{"compound": "Si(111) with every top Si atom bearing a single Cl", "system": "etch step H(g) → H (on the site's own Si), with the surface's Si-Si (the named bond) parted (the first reaction of H• near the Si-Si back bond of (*Si)2SiCl2; once the site has reacted with 1 Cl2), cell area 1.15 nm²", "method": "transition-state theory on r2SCAN+rVV10", "remark": "this method missed its lab check on barriers; an adsorbed atom starts beneath the surface; another bond may react more easily; includes the strain of a crowded layer; semilocal DFT tends to lower or remove radicals' barriers", "log10 of the reaction rate per free site (s⁻¹) from the gas at 1 Torr and 25 °C": 3.7, "log10 of the reaction rate per free site (s⁻¹) from the gas at 1 Torr and 250 °C": 4.4, "log10 of the reaction rate per free site (s⁻¹) from the gas at 1 Torr and 600 °C": 4.8}
{"compound": "α-cristobalite SiO2(101) with 4.9 single silanols per nm²", "system": "reaction B-O-H* + ZrCl4 → B-O-ZrCl3* + HCl (next cycle's ligand exchange; following O-H* + BCl3 → O-BCl2* + HCl and then O-BCl2* + H2O → O-BCl(OH)* + HCl and then O-BCl(OH)* + H2O → O-B(OH)2* + HCl; the grafted B is bonded to one O of the surface), 1.63 nm² cell", "method": "transition-state theory on RPBE//r2SCAN+rVV10", "remark": "r2SCAN+rVV10 missed its lab check on barriers", "log10 of the reaction rate per free site (s⁻¹) from the gas phase at 1 Torr and 200 °C": -7.4, "log10 of the reaction rate per free site (s⁻¹) from the gas phase at 1 Torr and 300 °C": -6.0, "log10 of the reaction rate per free site (s⁻¹) from the gas phase at 1 Torr and 400 °C": -5.0}
{"compound": "H/Si0.5Ge0.5(100)-(2×1) at a coverage of one H on each dimer atom", "system": "etch step (*Si)Si(OH)3 + H2O(g) → *SiH + Si(OH)4(g) (H2O breaking the last Si-Si back bond; once the site has reacted with 2 H2O), 1.22 nm² cell, at the silicon atom that initially has bonds of 1.63, 1.64 and 1.64 Å to oxygen and 2.35 Å to silicon and loses the 2.35 Å bond", "method": "transition-state theory on r2SCAN+rVV10", "remark": "this method missed its lab check on barriers; one random arrangement of the alloy", "log10 of the reaction rate per free site in s⁻¹ from the gas phase at 1 Torr and 25 °C": -13.9, "log10 of the reaction rate per free site in s⁻¹ from the gas phase at 1 Torr and 250 °C": -7.1, "log10 of the reaction rate per free site in s⁻¹ from the gas phase at 1 Torr and 600 °C": -3.4, "decadic logarithm of the barrier-crossing rate constant in s⁻¹ from the adsorbed state at 25 °C": -10.0, "decadic logarithm of the barrier-crossing rate constant in s⁻¹ from the adsorbed state at 250 °C": -0.7, "decadic logarithm of the barrier-crossing rate constant in s⁻¹ from the adsorbed state at 600 °C": 4.3}
{"compound": "LaF3(0001)", "system": "ligand transfer F* + GeCl4 → Cl* + GeFCl3, which hands Cl to a top La atom (originally bonded to 9 F), 1.33 nm² cell", "method": "transition-state theory on rev-vdW-DF2//r2SCAN+rVV10", "remark": "r2SCAN+rVV10 missed its lab check on barriers; other bonds change too; the saddle may be that of another motion", "log10 of the reaction rate per free site (s⁻¹) from the gas at 1 Torr and 150 °C": -1.5, "log10 of the reaction rate per free site (s⁻¹) from the gas at 1 Torr and 250 °C": -1.0, "log10 of the reaction rate per free site (s⁻¹) from the gas at 1 Torr and 350 °C": -0.7, "common logarithm of the elementary-step rate constant in s⁻¹ at 150 °C, referenced to the adsorbed state": 5.3, "common logarithm of the elementary-step rate constant in s⁻¹ at 250 °C, referenced to the adsorbed state": 6.7, "common logarithm of the elementary-step rate constant in s⁻¹ at 350 °C, referenced to the adsorbed state": 7.6}